Relaxed structures from a DFT study of MoOCl4 adsorbed on bare CoSi2(111), ending in a Si-Co-Si trilayer

They can include metastable forms and reference structures, such as a clean host or a free molecule. Learned potentials proposed many of the starting structures, and made any amorphous part.

A slab (Cl4Co27MoOSi54), relaxed in r2SCAN+rVV10 with the first 27 atoms held:
87
Lattice="11.2586 0 0 -5.6293 9.7502 0 0 0 29" pbc="T T F"
Si 0 0 5
Si 3.753 0 5
Si 7.506 0 5
Si -1.876 3.25 5
Si 1.876 3.25 5
Si 5.629 3.25 5
Si -3.753 6.5 5
Si 0 6.5 5
Si 3.753 6.5 5
Co 0 2.167 5.766
Co 3.753 2.167 5.766
Co 7.506 2.167 5.766
Co -1.876 5.417 5.766
Co 1.876 5.417 5.766
Co 5.629 5.417 5.766
Co -3.753 8.667 5.766
Co 0 8.667 5.766
Co 3.753 8.667 5.766
Si 1.876 1.083 6.532
Si 5.629 1.083 6.532
Si 9.382 1.083 6.532
Si 0 4.333 6.532
Si 3.753 4.333 6.532
Si 7.506 4.333 6.532
Si -1.876 7.583 6.532
Si 1.876 7.583 6.532
Si 5.629 7.583 6.532
Si 0.015 2.172 8.029
Si 3.735 2.17 8.031
Si 7.533 2.171 8.03
Si 1.87 5.399 8.038
Si 5.616 5.421 8.048
Si 0.002 8.645 8.038
Si 3.768 8.671 8.033
Si -1.846 5.398 8.053
Si -3.759 8.683 8.058
Co 5.637 1.075 8.801
Co 9.404 1.094 8.833
Co -1.874 7.572 8.842
Co 1.891 7.571 8.832
Co 5.625 7.585 8.848
Co 1.875 1.109 8.868
Co 0.024 4.304 8.87
Co 3.729 4.326 8.885
Co 7.518 4.329 8.851
Si 7.514 0 9.47
Si 5.628 3.232 9.464
Si 0.02 0.001 9.617
Si -1.864 3.247 9.644
Si -3.749 6.509 9.577
Si 0.014 6.488 9.58
Si 3.762 6.497 9.639
Si -1.872 9.745 9.563
Si 1.874 3.248 9.721
Si 5.694 1.073 11.077
Si 9.439 1.093 11.114
Si 1.905 7.551 11.121
Si 5.624 7.59 11.138
Si 1.894 1.112 11.16
Si 0.025 4.293 11.169
Si 3.703 4.346 11.173
Si 7.559 4.355 11.15
Si -1.861 7.62 11.163
Co 5.641 3.295 11.693
Co 1.942 9.733 11.706
Co 3.782 0.041 11.846
Co 0.001 6.485 11.85
Co 0.049 0.004 11.918
Co -3.734 6.525 11.866
Co 9.372 3.243 11.965
Co 3.752 6.492 11.97
Co 1.874 3.241 12.147
Si 3.917 2.141 12.512
Si 7.477 2.13 12.512
Si -1.868 5.428 12.542
Si 5.661 5.44 12.471
Si 0.062 8.652 12.479
Si 3.781 8.687 12.523
Si -0.088 2.124 12.598
Si 1.846 5.499 12.579
Si -3.713 8.673 12.571
O -0.012 8.954 14.154
Cl 2.582 2.814 14.324
Mo 4.468 0.597 14.435
Cl 6.622 1.978 14.608
Cl -3.164 8.913 14.728
Cl 4.098 1.146 16.636

A slab (Cl4Co27MoOSi54), relaxed in r2SCAN+rVV10 with the first 27 atoms held:
87
Lattice="11.2586 0 0 -5.6293 9.7502 0 0 0 29" pbc="T T F"
Si 0 0 5
Si 3.753 0 5
Si 7.506 0 5
Si -1.876 3.25 5
Si 1.876 3.25 5
Si 5.629 3.25 5
Si -3.753 6.5 5
Si 0 6.5 5
Si 3.753 6.5 5
Co 0 2.167 5.766
Co 3.753 2.167 5.766
Co 7.506 2.167 5.766
Co -1.876 5.417 5.766
Co 1.876 5.417 5.766
Co 5.629 5.417 5.766
Co -3.753 8.667 5.766
Co 0 8.667 5.766
Co 3.753 8.667 5.766
Si 1.876 1.083 6.532
Si 5.629 1.083 6.532
Si 9.382 1.083 6.532
Si 0 4.333 6.532
Si 3.753 4.333 6.532
Si 7.506 4.333 6.532
Si -1.876 7.583 6.532
Si 1.876 7.583 6.532
Si 5.629 7.583 6.532
Si 0.008 2.178 8.04
Si 3.759 2.174 8.043
Si 7.493 2.153 8.038
Si -1.856 5.415 8.037
Si 5.626 5.402 8.042
Si -3.729 8.672 8.035
Si 0.015 8.661 8.039
Si 3.742 8.663 8.039
Si 1.876 5.417 8.055
Co 5.617 1.067 8.834
Co 9.377 1.09 8.837
Co 7.517 4.318 8.836
Co -1.852 7.585 8.849
Co 5.631 7.579 8.828
Co 1.892 1.085 8.851
Co 0.004 4.333 8.853
Co 3.753 4.341 8.862
Co 1.885 7.578 8.863
Si 11.255 0 9.471
Si -3.745 6.495 9.46
Si 7.504 0.004 9.568
Si -1.861 3.247 9.623
Si 5.636 3.237 9.565
Si 1.882 3.258 9.596
Si 0.021 6.489 9.626
Si 3.762 6.502 9.638
Si -1.876 9.741 9.635
Si 1.92 1.105 11.149
Si 5.595 1.061 11.118
Si 9.36 1.105 11.124
Si 0.007 4.327 11.141
Si 7.541 4.271 11.128
Si -1.806 7.583 11.144
Si 5.687 7.575 11.117
Si 3.771 4.386 11.172
Si 1.91 7.575 11.171
Co 0.008 0.016 11.702
Co -3.692 6.462 11.686
Co 7.483 0.001 11.832
Co 5.623 3.228 11.829
Co -1.864 3.233 11.949
Co 1.911 3.278 11.887
Co 0.057 6.489 11.937
Co 3.825 6.561 11.995
Co -1.899 9.723 11.956
Si 3.772 2.147 12.54
Si 0.035 2.164 12.477
Si 7.482 2.163 12.523
Si -1.846 5.418 12.505
Si 5.725 5.37 12.482
Si -3.789 8.611 12.512
Si 3.779 8.733 12.495
Si 1.913 5.423 12.593
Si -0.009 8.666 12.557
O 5.729 5.467 14.198
Mo 4.483 6.753 14.494
Cl -4.542 8.249 14.578
Cl 3.548 9.12 14.629
Cl 2.467 5.462 14.783
Cl 4.299 6.979 16.813

A slab (Cl4Co27MoOSi54), relaxed in r2SCAN+rVV10 with the first 27 atoms held:
87
Lattice="11.2586 0 0 -5.6293 9.7502 0 0 0 29" pbc="T T F"
Si 0 0 5
Si 3.753 0 5
Si 7.506 0 5
Si -1.876 3.25 5
Si 1.876 3.25 5
Si 5.629 3.25 5
Si -3.753 6.5 5
Si 0 6.5 5
Si 3.753 6.5 5
Co 0 2.167 5.766
Co 3.753 2.167 5.766
Co 7.506 2.167 5.766
Co -1.876 5.417 5.766
Co 1.876 5.417 5.766
Co 5.629 5.417 5.766
Co -3.753 8.667 5.766
Co 0 8.667 5.766
Co 3.753 8.667 5.766
Si 1.876 1.083 6.532
Si 5.629 1.083 6.532
Si 9.382 1.083 6.532
Si 0 4.333 6.532
Si 3.753 4.333 6.532
Si 7.506 4.333 6.532
Si -1.876 7.583 6.532
Si 1.876 7.583 6.532
Si 5.629 7.583 6.532
Si 0.011 2.173 8.049
Si 3.766 2.157 8.033
Si 7.487 2.17 8.047
Si -1.88 5.434 8.042
Si 1.882 5.422 8.037
Si 5.631 5.416 8.03
Si -3.727 8.649 8.033
Si 3.743 8.641 8.046
Si 0.001 8.668 8.026
Co 1.896 1.062 8.826
Co 9.382 1.075 8.824
Co 3.759 4.333 8.813
Co 5.655 7.569 8.817
Co 5.623 1.069 8.855
Co -0.001 4.362 8.874
Co 7.5 4.356 8.861
Co -1.858 7.585 8.899
Co 1.852 7.572 8.871
Si 1.889 3.247 9.549
Si 9.369 3.25 9.514
Si 5.638 3.239 9.622
Si 3.767 6.501 9.573
Si -5.616 9.732 9.559
Si 1.874 9.747 9.629
Si 3.753 0.016 9.676
Si -3.752 6.501 9.684
Si 0.008 6.499 9.709
Si 9.37 1.037 11.115
Si 1.898 1.088 11.094
Si 5.578 1.067 11.137
Si 3.803 4.296 11.077
Si -1.849 7.589 11.101
Si 5.628 7.576 11.101
Si 0.02 4.378 11.173
Si 7.482 4.403 11.158
Si 1.848 7.546 11.161
Co 9.378 3.227 11.774
Co 1.89 3.253 11.819
Co 3.755 6.486 11.831
Co -5.607 9.743 11.848
Co 5.66 3.23 11.928
Co 1.872 9.727 11.928
Co -3.755 6.571 12.05
Co -1.97 9.724 12.063
Co -0.048 6.511 12.172
Si 0.004 2.165 12.412
Si 7.518 2.131 12.518
Si 3.751 2.195 12.538
Si 1.991 5.355 12.507
Si 5.556 5.385 12.537
Si 3.779 8.656 12.507
Si -1.957 5.233 12.683
Si 0.043 8.82 12.67
Si -3.95 9.317 13.296
Mo -1.875 7.581 13.657
O -3.865 7.671 13.669
Cl 0.985 5.977 14.289
Cl -2.266 5.118 14.825
Cl 1.491 0.501 15.141
Cl -1.207 8.256 15.744

A slab (Cl4Co27MoOSi54), relaxed in r2SCAN+rVV10 with the first 27 atoms held:
87
Lattice="11.2586 0 0 -5.6293 9.7502 0 0 0 29" pbc="T T F"
Si 0 0 5
Si 3.753 0 5
Si 7.506 0 5
Si -1.876 3.25 5
Si 1.876 3.25 5
Si 5.629 3.25 5
Si -3.753 6.5 5
Si 0 6.5 5
Si 3.753 6.5 5
Co 0 2.167 5.766
Co 3.753 2.167 5.766
Co 7.506 2.167 5.766
Co -1.876 5.417 5.766
Co 1.876 5.417 5.766
Co 5.629 5.417 5.766
Co -3.753 8.667 5.766
Co 0 8.667 5.766
Co 3.753 8.667 5.766
Si 1.876 1.083 6.532
Si 5.629 1.083 6.532
Si 9.382 1.083 6.532
Si 0 4.333 6.532
Si 3.753 4.333 6.532
Si 7.506 4.333 6.532
Si -1.876 7.583 6.532
Si 1.876 7.583 6.532
Si 5.629 7.583 6.532
Si -0.01 2.161 8.037
Si 3.762 2.154 8.033
Si 7.514 2.171 8.038
Si -1.889 5.405 8.036
Si 1.88 5.401 8.044
Si -3.762 8.683 8.03
Si -0.009 8.674 8.028
Si 3.78 8.691 8.046
Si 5.651 5.412 8.054
Co 1.877 1.092 8.822
Co 5.638 1.066 8.824
Co 3.763 4.325 8.841
Co -1.905 7.585 8.828
Co 1.888 7.596 8.823
Co 5.651 7.582 8.849
Co 9.379 1.1 8.873
Co -0.016 4.321 8.893
Co 7.53 4.331 8.893
Si -0.013 6.524 9.433
Si 0.01 0.005 9.617
Si 3.748 0.001 9.589
Si 1.886 3.24 9.626
Si 5.636 3.233 9.568
Si 3.773 6.501 9.569
Si 7.514 0.005 9.65
Si 9.384 3.235 9.718
Si 7.505 6.492 9.675
Si 5.62 1.038 11.096
Si 1.891 1.11 11.086
Si 3.764 4.297 11.138
Si -1.879 7.597 11.101
Si 1.947 7.598 11.11
Si 5.679 7.586 11.141
Si 9.38 1.091 11.171
Si 0.002 4.244 11.191
Si 7.525 4.336 11.183
Co 0.068 6.477 11.657
Co 5.648 3.216 11.837
Co 1.892 3.24 11.949
Co 3.796 6.492 11.851
Co -5.619 9.742 11.905
Co -1.886 9.719 11.886
Co 7.516 6.478 12.04
Co 1.879 9.705 11.982
Co 9.371 3.24 12.128
Si 3.77 2.124 12.548
Si 7.415 2.074 12.533
Si 1.925 5.424 12.473
Si -1.759 5.5 12.479
Si -0.015 8.618 12.508
Si 0.079 2.089 12.593
Si 5.59 5.35 12.591
Si 3.78 8.638 12.568
Si -3.767 8.82 12.642
O -3.81 7.611 13.839
Cl 9.006 3.689 14.394
Mo -2.849 6.181 14.608
Cl 5.944 5.237 14.739
Cl -0.999 7.519 14.913
Cl -2.871 5.566 16.827

A slab (Cl4Co27MoOSi54), relaxed in r2SCAN+rVV10 with the first 27 atoms held:
87
Lattice="11.2586 0 0 -5.6293 9.7502 0 0 0 29" pbc="T T F"
Si 0 0 5
Si 3.753 0 5
Si 7.506 0 5
Si -1.876 3.25 5
Si 1.876 3.25 5
Si 5.629 3.25 5
Si -3.753 6.5 5
Si 0 6.5 5
Si 3.753 6.5 5
Co 0 2.167 5.766
Co 3.753 2.167 5.766
Co 7.506 2.167 5.766
Co -1.876 5.417 5.766
Co 1.876 5.417 5.766
Co 5.629 5.417 5.766
Co -3.753 8.667 5.766
Co 0 8.667 5.766
Co 3.753 8.667 5.766
Si 1.876 1.083 6.532
Si 5.629 1.083 6.532
Si 9.382 1.083 6.532
Si 0 4.333 6.532
Si 3.753 4.333 6.532
Si 7.506 4.333 6.532
Si -1.876 7.583 6.532
Si 1.876 7.583 6.532
Si 5.629 7.583 6.532
Si -0.006 2.173 8.049
Si 3.777 2.169 8.047
Si 7.495 2.156 8.032
Si -1.877 5.421 8.037
Si 1.886 5.433 8.043
Si 5.632 5.414 8.028
Si -3.739 8.642 8.046
Si 3.731 8.649 8.033
Si 0.004 8.667 8.026
Co 1.884 1.075 8.822
Co 9.368 1.063 8.825
Co 7.505 4.331 8.813
Co 5.608 7.568 8.818
Co 5.642 1.068 8.857
Co 0.007 4.362 8.875
Co 3.764 4.355 8.863
Co -1.846 7.571 8.871
Co 1.864 7.585 8.899
Si 1.894 3.248 9.514
Si 9.376 3.248 9.549
Si 5.627 3.238 9.622
Si 7.498 6.5 9.571
Si -1.868 9.746 9.629
Si 5.622 9.733 9.56
Si 7.513 0.014 9.677
Si -0.002 6.499 9.709
Si 3.757 6.5 9.686
Si 1.898 1.037 11.113
Si 5.69 1.065 11.14
Si 9.368 1.086 11.094
Si 7.464 4.295 11.077
Si 1.854 7.588 11.102
Si 5.639 7.574 11.1
Si -0.011 4.379 11.175
Si 3.786 4.403 11.161
Si -1.84 7.547 11.162
Co 1.888 3.226 11.775
Co 9.377 3.251 11.819
Co 7.511 6.486 11.828
Co 5.614 9.743 11.849
Co 5.607 3.228 11.929
Co -1.866 9.726 11.929
Co 3.76 6.571 12.051
Co 1.979 9.721 12.065
Co 0.053 6.511 12.173
Si 0.002 2.164 12.41
Si 3.746 2.131 12.517
Si 7.515 2.194 12.537
Si -1.986 5.353 12.504
Si 5.709 5.384 12.537
Si -3.776 8.655 12.508
Si 1.96 5.235 12.683
Si -0.036 8.816 12.669
Si 3.96 9.316 13.297
Mo 1.886 7.584 13.66
O 3.875 7.669 13.67
Cl -0.986 5.972 14.288
Cl 2.265 5.116 14.825
Cl 9.772 0.498 15.145
Cl 1.208 8.247 15.748

A slab (Cl4Co27MoOSi54, net moment 1.9 μB), relaxed in r2SCAN+rVV10 with the first 27 atoms held:
87
Lattice="11.2586 0 0 -5.6293 9.7502 0 0 0 29" pbc="T T F"
Si 0 0 5
Si 3.753 0 5
Si 7.506 0 5
Si -1.876 3.25 5
Si 1.876 3.25 5
Si 5.629 3.25 5
Si -3.753 6.5 5
Si 0 6.5 5
Si 3.753 6.5 5
Co 0 2.167 5.766
Co 3.753 2.167 5.766
Co 7.506 2.167 5.766
Co -1.876 5.417 5.766
Co 1.876 5.417 5.766
Co 5.629 5.417 5.766
Co -3.753 8.667 5.766
Co 0 8.667 5.766
Co 3.753 8.667 5.766
Si 1.876 1.083 6.532
Si 5.629 1.083 6.532
Si 9.382 1.083 6.532
Si 0 4.333 6.532
Si 3.753 4.333 6.532
Si 7.506 4.333 6.532
Si -1.876 7.583 6.532
Si 1.876 7.583 6.532
Si 5.629 7.583 6.532
Si -0.018 2.168 8.049
Si 7.503 2.15 8.036
Si -1.864 5.417 8.031
Si 5.635 5.398 8.037
Si -3.726 8.672 8.032
Si 0.009 8.668 8.029
Si 3.738 8.673 8.032
Si 3.782 2.145 8.052
Si 1.865 5.429 8.055
Co 1.888 1.083 8.841
Co 3.753 4.322 8.841
Co 7.521 4.322 8.836
Co -1.857 7.586 8.835
Co 5.641 7.582 8.805
Co 5.655 1.054 8.867
Co 9.356 1.075 8.889
Co -0.008 4.334 8.852
Co 1.873 7.607 8.871
Si -3.744 6.499 9.481
Si 3.76 6.495 9.526
Si -5.625 9.743 9.487
Si -1.871 3.247 9.643
Si 5.641 3.238 9.568
Si 1.876 3.255 9.579
Si 0.015 6.497 9.618
Si -1.87 9.743 9.627
Si 1.87 9.746 9.717
Si 1.904 1.1 11.14
Si -0.016 4.334 11.142
Si 7.519 4.295 11.125
Si -1.829 7.585 11.116
Si 5.702 7.566 11.084
Si 5.647 1.032 11.163
Si 9.327 1.098 11.172
Si 3.764 4.355 11.169
Si 1.876 7.607 11.164
Co -0.005 0.028 11.725
Co -3.697 6.471 11.718
Co 5.62 3.218 11.831
Co 3.789 6.539 11.792
Co 1.883 3.271 11.869
Co 0.039 6.499 11.924
Co -1.899 9.738 11.935
Co 9.371 3.238 11.973
Co 1.854 9.742 12.15
Si 3.851 8.641 12.444
Si 0.021 2.185 12.486
Si 3.748 2.166 12.534
Si -1.85 5.427 12.527
Si 5.664 5.378 12.515
Si -3.78 8.629 12.495
Si 7.464 2.243 12.577
Si 1.927 5.428 12.564
Si -0.105 8.627 12.602
O 5.599 5.609 14.16
Cl 2.666 9.303 14.325
Mo 4.475 7.114 14.464
Cl -4.566 8.447 14.575
Cl 2.429 5.703 14.721
Cl 4.268 7.614 16.701

A slab (Cl4Co27MoOSi54), relaxed in rev-vdW-DF2 with the first 27 atoms held:
87
Lattice="11.3464 0 0 -5.6732 9.8263 0 0 0 29.2262" pbc="T T F"
Si 0 0 5.039
Si 3.782 0 5.039
Si 7.564 0 5.039
Si -1.891 3.275 5.039
Si 1.891 3.275 5.039
Si 5.673 3.275 5.039
Si -3.782 6.551 5.039
Si 0 6.551 5.039
Si 3.782 6.551 5.039
Co 0 2.184 5.811
Co 3.782 2.184 5.811
Co 7.565 2.184 5.811
Co -1.891 5.459 5.811
Co 1.891 5.459 5.811
Co 5.673 5.459 5.811
Co -3.782 8.735 5.811
Co 0 8.735 5.811
Co 3.782 8.735 5.811
Si 1.891 1.091 6.583
Si 5.673 1.091 6.583
Si 9.455 1.091 6.583
Si 0 4.367 6.583
Si 3.782 4.367 6.583
Si 7.564 4.367 6.583
Si -1.891 7.642 6.583
Si 1.891 7.642 6.583
Si 5.673 7.642 6.583
Si -0.016 2.19 8.11
Si 3.816 2.165 8.114
Si 7.554 2.162 8.101
Si 5.677 5.431 8.103
Si -1.879 5.464 8.096
Si 1.879 5.473 8.123
Si -3.748 8.74 8.095
Si 0.015 8.742 8.089
Si 3.762 8.737 8.096
Co 1.907 1.094 8.915
Co 5.694 1.06 8.948
Co 7.578 4.349 8.903
Co -0.011 4.368 8.921
Co 3.781 4.353 8.91
Co 5.687 7.63 8.867
Co -1.864 7.656 8.9
Co 1.887 7.67 8.942
Co 9.429 1.083 8.967
Si 5.68 9.807 9.525
Si -3.767 6.548 9.563
Si 3.788 6.544 9.626
Si -1.886 3.273 9.729
Si 1.892 3.286 9.671
Si 5.683 3.262 9.67
Si 0.016 6.552 9.706
Si -1.883 9.823 9.735
Si 7.556 -0.001 9.814
Si 1.935 1.123 11.232
Si 7.588 4.339 11.211
Si -0.019 4.374 11.229
Si 3.789 4.401 11.249
Si -1.844 7.648 11.199
Si 5.733 7.635 11.165
Si 5.687 1.05 11.27
Si 9.38 1.111 11.278
Si 1.893 7.681 11.257
Co -0.004 0.06 11.765
Co -3.727 6.537 11.821
Co 3.796 6.594 11.922
Co 1.901 3.306 11.98
Co 5.664 3.264 11.957
Co 0.043 6.555 12.024
Co 9.444 3.269 12.079
Co -1.922 9.82 12.074
Co 1.874 9.816 12.261
Si 0.027 2.213 12.616
Si 5.72 5.451 12.602
Si -3.839 8.707 12.634
Si 3.948 8.71 12.623
Si 3.776 2.2 12.687
Si 7.522 2.274 12.728
Si -1.875 5.483 12.669
Si 1.925 5.467 12.693
Si -0.112 8.69 12.74
O 5.601 5.775 14.283
Cl 2.532 9.374 14.464
Mo 4.459 7.193 14.573
Cl -4.757 8.565 14.747
Cl 2.472 5.744 14.874
Cl 4.102 7.76 16.779

A slab (Cl4Co27MoOSi54, net moment 1.5 μB), relaxed in vdW-DF2 with the first 27 atoms held:
87
Lattice="11.6053 0 0 -5.8027 10.0505 0 0 0 29.8932" pbc="T T F"
Si 0 0 5.154
Si 3.869 0 5.154
Si 7.737 0 5.154
Si -1.934 3.35 5.154
Si 1.934 3.35 5.154
Si 5.802 3.35 5.154
Si -3.869 6.7 5.154
Si 0 6.7 5.154
Si 3.869 6.7 5.154
Co 0 2.234 5.944
Co 3.869 2.234 5.944
Co 7.737 2.234 5.944
Co -1.934 5.584 5.944
Co 1.934 5.584 5.944
Co 5.802 5.584 5.944
Co -3.869 8.934 5.944
Co 0 8.934 5.944
Co 3.869 8.934 5.944
Si 1.934 1.116 6.733
Si 5.802 1.116 6.733
Si 9.671 1.116 6.733
Si 0 4.466 6.733
Si 3.869 4.466 6.733
Si 7.737 4.466 6.733
Si -1.934 7.817 6.733
Si 1.934 7.817 6.733
Si 5.802 7.817 6.733
Si -0.025 2.247 8.294
Si 3.919 2.208 8.295
Si 7.731 2.208 8.287
Si 5.81 5.536 8.281
Si -1.939 5.593 8.276
Si 1.908 5.601 8.302
Si -3.824 8.945 8.273
Si 0.005 8.945 8.271
Si 3.851 8.94 8.279
Co 5.834 7.788 9.044
Co 1.954 1.138 9.099
Co 3.856 4.441 9.106
Co 7.746 4.439 9.115
Co -0.027 4.477 9.135
Co -1.916 7.834 9.112
Co 5.831 1.088 9.17
Co 9.655 1.102 9.237
Co 1.928 7.856 9.183
Si 3.889 6.685 9.743
Si -5.761 10.006 9.683
Si -3.857 6.689 9.795
Si 5.8 3.346 9.921
Si 1.924 3.365 9.908
Si -0.001 6.708 9.941
Si 3.863 0.01 9.962
Si 9.66 3.358 9.977
Si 7.71 0.014 10.089
Si 5.824 7.829 11.41
Si 1.948 1.18 11.484
Si -0.074 4.481 11.502
Si 3.855 4.474 11.512
Si 7.734 4.457 11.487
Si -1.927 7.838 11.468
Si 5.804 1.085 11.564
Si 9.505 1.153 11.625
Si 1.859 7.909 11.572
Co -0.06 0.103 11.944
Co 3.824 6.749 12.028
Co -3.875 6.719 12.113
Co 3.794 0.021 12.342
Co 1.901 3.396 12.273
Co 5.769 3.357 12.269
Co -0.012 6.719 12.306
Co 9.619 3.36 12.38
Co 1.879 10.044 12.654
Si 5.776 5.601 12.931
Si 3.994 8.907 12.86
Si -4.001 8.969 12.903
Si -0.002 2.298 12.952
Si 3.815 2.28 13.028
Si -1.974 5.627 12.994
Si 1.934 5.611 12.954
Si 7.655 2.371 13.115
Si -0.189 8.901 13.094
O 5.459 6.064 14.518
Cl 2.437 9.618 15.024
Mo 4.42 7.613 15.051
Cl -4.857 8.888 15.084
Cl 2.399 6.051 15.219
Cl 4.368 8.114 17.337

A slab (Cl4Co27MoOSi54), relaxed in rev-vdW-DF2 with the first 27 atoms held:
87
Lattice="11.3464 0 0 -5.6732 9.8263 0 0 0 29.2262" pbc="T T F"
Si 0 0 5.039
Si 3.782 0 5.039
Si 7.564 0 5.039
Si -1.891 3.275 5.039
Si 1.891 3.275 5.039
Si 5.673 3.275 5.039
Si -3.782 6.551 5.039
Si 0 6.551 5.039
Si 3.782 6.551 5.039
Co 0 2.184 5.811
Co 3.782 2.184 5.811
Co 7.565 2.184 5.811
Co -1.891 5.459 5.811
Co 1.891 5.459 5.811
Co 5.673 5.459 5.811
Co -3.782 8.735 5.811
Co 0 8.735 5.811
Co 3.782 8.735 5.811
Si 1.891 1.091 6.583
Si 5.673 1.091 6.583
Si 9.455 1.091 6.583
Si 0 4.367 6.583
Si 3.782 4.367 6.583
Si 7.564 4.367 6.583
Si -1.891 7.642 6.583
Si 1.891 7.642 6.583
Si 5.673 7.642 6.583
Si 0.001 2.194 8.114
Si 3.803 2.187 8.109
Si 7.554 2.173 8.094
Si -1.892 5.461 8.1
Si 1.901 5.472 8.106
Si 5.674 5.455 8.091
Si -3.765 8.71 8.11
Si 0.004 8.733 8.093
Si 3.761 8.715 8.097
Co 1.903 1.082 8.891
Co 5.684 1.077 8.927
Co 9.445 1.073 8.889
Co 0.008 4.398 8.941
Co 3.793 4.386 8.93
Co 7.561 4.364 8.881
Co -1.86 7.628 8.947
Co 5.652 7.628 8.89
Co 1.882 7.644 8.976
Si 1.907 3.273 9.634
Si 9.452 3.275 9.638
Si 5.669 9.812 9.639
Si 5.667 3.263 9.707
Si 7.555 6.551 9.662
Si -1.882 9.821 9.716
Si 7.574 0.017 9.76
Si 0.003 6.547 9.802
Si 3.789 6.543 9.774
Si 1.92 1.054 11.202
Si 5.741 1.072 11.231
Si 9.449 1.108 11.176
Si 7.518 4.323 11.161
Si 3.812 4.426 11.247
Si 1.884 7.648 11.204
Si 5.677 7.634 11.2
Si -0.006 4.408 11.259
Si -1.846 7.597 11.259
Co 11.336 0 11.938
Co 1.902 3.248 11.918
Co 9.449 3.282 11.926
Co 7.57 6.535 11.938
Co 5.647 3.242 12.034
Co -1.872 9.797 12.034
Co 3.799 6.595 12.144
Co 2.003 9.807 12.154
Co 0.058 6.559 12.267
Si 0.003 2.189 12.574
Si -2.004 5.389 12.639
Si -3.804 8.728 12.638
Si 3.768 2.145 12.679
Si 7.576 2.215 12.679
Si 5.757 5.411 12.674
Si 1.98 5.262 12.832
Si -0.021 8.887 12.792
Si 3.98 9.385 13.384
Mo 1.913 7.623 13.769
O 3.907 7.722 13.765
Cl -0.97 6.044 14.422
Cl 2.293 5.237 15.011
Cl 9.866 0.496 15.248
Cl 1.207 8.368 15.832

A slab (Cl4Co27MoOSi54), relaxed in vdW-DF2 with the first 27 atoms held:
87
Lattice="11.6053 0 0 -5.8027 10.0505 0 0 0 29.8932" pbc="T T F"
Si 0 0 5.154
Si 3.869 0 5.154
Si 7.737 0 5.154
Si -1.934 3.35 5.154
Si 1.934 3.35 5.154
Si 5.802 3.35 5.154
Si -3.869 6.7 5.154
Si 0 6.7 5.154
Si 3.869 6.7 5.154
Co 0 2.234 5.944
Co 3.869 2.234 5.944
Co 7.737 2.234 5.944
Co -1.934 5.584 5.944
Co 1.934 5.584 5.944
Co 5.802 5.584 5.944
Co -3.869 8.934 5.944
Co 0 8.934 5.944
Co 3.869 8.934 5.944
Si 1.934 1.116 6.733
Si 5.802 1.116 6.733
Si 9.671 1.116 6.733
Si 0 4.466 6.733
Si 3.869 4.466 6.733
Si 7.737 4.466 6.733
Si -1.934 7.817 6.733
Si 1.934 7.817 6.733
Si 5.802 7.817 6.733
Si 3.871 8.923 8.249
Si -0.012 2.211 8.292
Si 3.902 2.233 8.298
Si 7.728 2.234 8.278
Si -1.94 5.608 8.301
Si 1.955 5.608 8.295
Si 5.809 5.6 8.273
Si -3.879 8.902 8.279
Si 0.018 8.941 8.275
Co 1.94 1.086 9.088
Co 9.654 1.085 9.102
Co 0 4.474 9.145
Co 7.728 4.48 9.104
Co -1.92 7.831 9.124
Co 1.959 7.83 9.136
Co 5.775 7.812 9.119
Co 5.822 1.108 9.159
Co 3.891 4.491 9.178
Si 1.948 3.326 9.723
Si 9.648 3.338 9.799
Si 3.874 0.008 9.943
Si -3.875 6.718 9.891
Si 0.014 6.72 9.95
Si 5.797 10.039 9.935
Si 7.753 0.017 10.001
Si 5.816 3.348 9.955
Si 3.893 6.705 10.046
Si 9.655 1.147 11.441
Si 2.032 7.901 11.394
Si 1.958 1.089 11.454
Si 5.908 1.101 11.534
Si 7.744 4.498 11.482
Si -1.863 7.828 11.496
Si 5.806 7.842 11.486
Si 0.02 4.592 11.579
Si 3.938 4.603 11.585
Co 1.979 3.375 12.017
Co -1.899 3.405 12.116
Co -3.822 6.754 12.208
Co -0.01 0.045 12.313
Co 3.879 0.033 12.321
Co 5.826 3.364 12.317
Co 0.077 6.781 12.335
Co 3.914 6.764 12.502
Co 2.075 10.046 12.472
Si 0.021 2.274 12.777
Si 3.898 2.242 12.898
Si 7.781 2.274 12.971
Si -1.918 5.633 13.007
Si 5.931 5.579 13.026
Si -3.888 8.977 12.98
Si 1.911 5.414 13.21
Si -0.152 9.025 13.175
Si 4.184 9.608 13.873
Mo 1.917 7.859 13.955
O 3.977 7.955 14.193
Cl -1.936 5.429 15.125
Cl 1.938 4.462 15.161
Cl 10.029 0.512 15.759
Cl 1.307 8.053 16.192
